Simulation summary

harmonic transition-state theory on optB88-vdW//rev-vdW-DF2 predicts that the Langmuir–Hinshelwood reaction of TaI2* with H* yielding TaI* and HI* on N-terminated epsilon-TaN(10-11) (remark: the same calculation in rev-vdW-DF2 missed its lab check on barriers; no saddle, and the path may rise further) has a log10 of the forward reaction rate per site in s⁻¹ at unit coverages and 200 °C of -17.4, a log10 of the forward reaction rate per site in s⁻¹ at unit coverages and 300 °C of -12.0, a log10 of the forward reaction rate per site in s⁻¹ at unit coverages and 400 °C of -8.1 and a log10(k_rev/s⁻¹) at 300 °C, per site at unit coverages of 7.4. harmonic transition-state theory on optB88-vdW//rev-vdW-DF2 gives the reaction AlH(Me-amd)* → AlH* + Me-amd* on Ni(111) (Me-amd: N,N'-dimethylacetamidinate) (remark: the same calculation in rev-vdW-DF2 missed its lab check on barriers) a log10 k_fwd (s⁻¹) at 200 °C of 9.9, a log10 k_fwd (s⁻¹) at 300 °C of 10.7, a log10 k_fwd (s⁻¹) at 400 °C of 11.2 and a log10(k_rev/s⁻¹) at 300 °C, per site at unit coverages of 11.8. harmonic transition-state theory on optB88-vdW//rev-vdW-DF2 gives CF3C(O)CO(a) → CC(CF3)O(a) + O(a) on the Rh(211) facet (remark: the same calculation in rev-vdW-DF2 missed its lab check on barriers) a log10 k_fwd (s⁻¹) at 200 °C of 5.1, a log10 k_fwd (s⁻¹) at 300 °C of 6.4, a log10 k_fwd (s⁻¹) at 400 °C of 7.4 and a log10(k_rev/s⁻¹) at 300 °C, per site at unit coverages of 2.3. harmonic transition-state theory on r²SCAN+rVV10//rev-vdW-DF2 predicts that Si–hfac bond cleavage on Ir(211) (SiOC(CF3)(CHC(CF3)(O))* → hfac* + Si*) (hfac: hexafluoroacetylacetonate) (remark: the same calculation in rev-vdW-DF2 missed its lab check on barriers) has a log10 k_fwd (s⁻¹) at 200 °C of -1.5, a log10 k_fwd (s⁻¹) at 300 °C of 1.2, a log10 k_fwd (s⁻¹) at 400 °C of 3.1 and a log10(k_rev/s⁻¹) at 300 °C, per site at unit coverages of 4.4. harmonic transition-state theory on RPBE//rev-vdW-DF2 gives the reaction cyclo[C(CH2CH3)(SiH)CHCHCHCH]* → cyclo[C(CH2CH3)(Si)CHCHCHCH]* + H* on Ni/Si-terminated NiSi(010) (axes b < a < c) a log10 k_fwd (s⁻¹) at 200 °C of 9.0, a log10 k_fwd (s⁻¹) at 300 °C of 9.7, a log10 k_fwd (s⁻¹) at 400 °C of 10.3 and a log10(k_rev/s⁻¹) at 300 °C, per site at unit coverages of 9.5. harmonic transition-state theory on rev-vdW-DF2 gives W(C2H5)Cl4(ads) → WCl4(ads) + C2H5(ads) on W(110) (remark: this method missed its lab check on barriers; only an estimate, as no saddle converged) a log10 k_fwd (s⁻¹) at 200 °C of 9.3, a log10 k_fwd (s⁻¹) at 300 °C of 9.9, a log10 k_fwd (s⁻¹) at 400 °C of 10.3 and a log10(k_rev/s⁻¹) at 300 °C, per site at unit coverages of 3.7. harmonic transition-state theory on rev-vdW-DF2 gives COOH(a) → CO2(a) + H(a) on the Mo(110) facet (remark: this method missed its lab check on barriers) a log10 k_fwd (s⁻¹) at 200 °C of 7.1, a log10 k_fwd (s⁻¹) at 300 °C of 8.1, a log10 k_fwd (s⁻¹) at 400 °C of 8.8 and a log10(k_rev/s⁻¹) at 300 °C, per site at unit coverages of 0.3. harmonic transition-state theory on rev-vdW-DF2 predicts that the reaction HN(CH3)2* → N(CH3)2* + H* on Si-terminated C49-TiSi2(021) (axes a < c < b) (remark: this method missed its lab check on barriers) has a log10 k_fwd (s⁻¹) at 200 °C of 4.8, a log10 k_fwd (s⁻¹) at 300 °C of 6.2, a log10 k_fwd (s⁻¹) at 400 °C of 7.1, a log10(k_rev/s⁻¹) at 300 °C, per site at unit coverages of 1.4 and a log10 of the probability of reaction per surface impingement from the gas at 300 °C of -1.6.